Task: estimate the LDA result for In4AsN2P (Cm, no. 8).
Answer: cell volume per atom 20.2 Å^3/atom